First-principles data

C8H4N2Se2 in P21/c; HSE06+D3; theoretical direct gap E$_g$,dir: 3.719 eV